With PBEsol on r2SCAN+rVV10 geometries, we obtain for a free-standing (101) slab of tetragonal (P42/nmc) HfO2 with 8 cation layers (indexed to lattice parameters 3.6, 3.6 and 5.2 Å, clean slab with relaxed in-plane lattice vectors, areas of the bulk-truncated slab) (remark: not checked against measurements) a bulk energy of the parent phase with respect to monoclinic P21/c bulk of 134.8 meV per cation.
With r2SCAN+rVV10, we obtain for a free-standing (001) film of 6 cation layers cut from polar orthorhombic (Pca21) ZrO2 (polar axis c, with 2 × (O replaced by NH) on each face per 27 Å² cell, faces named by its polarization as cut) (remark: not checked against measurements) a bulk energy of the parent phase with respect to monoclinic P21/c bulk of 34.8 meV per cation.